Simulation summary

At the HISS level, a regular Si atom (as a self-trapping site) near the interface of SiO2 on Si3N4 (5.4 Å from interface 1 in a-Si₃N₄, coordinated by 4 N) (remark: one site in one model; the glass itself may hold the carrier; the carrier is trapped on other atoms nearby; not converged with the cell's size; the same calculation in HSE06 missed its lab check) shows an Et − Ev (-1/-2), a-Si₃N₄ of 4.71 eV.